Simulation summary

According to transition-state theory on CCSD(T)//PBE0-D3(BJ), the gas-phase reaction Hf(MeCp)2Me(OMe) + NH3 → Hf(MeCp)Me(NH2)(OMe) + MeCpH (remark: not checked against measurements; the barrier from the reactants' complex may be much higher) has a common logarithm of the pseudo-unimolecular rate constant in s⁻¹ at 200 °C with the co-reactant at 100 Pa of -12.9, a common logarithm of the pseudo-unimolecular rate constant in s⁻¹ at 300 °C with the co-reactant at 100 Pa of -10.3 and a common logarithm of the pseudo-unimolecular rate constant in s⁻¹ at 400 °C with the co-reactant at 100 Pa of -8.4.
According to transition-state theory on PBE0-D3(BJ), the gas-phase reaction HfBr4 + H2O → HfBr3(OH) + HBr (remark: not checked against measurements; the barrier from the reactants' complex may be much higher) has a common logarithm of the pseudo-unimolecular rate constant in s⁻¹ at 200 °C with the co-reactant at 100 Pa of 1.3, a common logarithm of the pseudo-unimolecular rate constant in s⁻¹ at 300 °C with the co-reactant at 100 Pa of 1.7 and a common logarithm of the pseudo-unimolecular rate constant in s⁻¹ at 400 °C with the co-reactant at 100 Pa of 2.0.
At the transition-state theory on ωB97M-V//PBE0-D3(BJ) level, the gas-phase reaction Al(OEt)3 + H2S → Al(OEt)2(SH) + EtOH (remark: not checked against measurements; the saddle lies below the separated products; the reactants first form a complex; the barrier from the reactants' complex may be much higher) shows a common logarithm of the pseudo-unimolecular rate constant in s⁻¹ at 200 °C with the co-reactant at 100 Pa of 4.1, a common logarithm of the pseudo-unimolecular rate constant in s⁻¹ at 300 °C with the co-reactant at 100 Pa of 3.7 and a common logarithm of the pseudo-unimolecular rate constant in s⁻¹ at 400 °C with the co-reactant at 100 Pa of 3.5.
At the transition-state theory on r2SCAN-D4//PBE0-D3(BJ) level, the gas-phase reaction WBr5 + SiH4 → WHBr4 + SiH3Br (remark: not checked against measurements; spin-orbit coupling is treated only roughly) shows a common logarithm of the pseudo-unimolecular rate constant in s⁻¹ at 200 °C with the co-reactant at 100 Pa of -4.2, a common logarithm of the pseudo-unimolecular rate constant in s⁻¹ at 300 °C with the co-reactant at 100 Pa of -3.0 and a common logarithm of the pseudo-unimolecular rate constant in s⁻¹ at 400 °C with the co-reactant at 100 Pa of -2.1.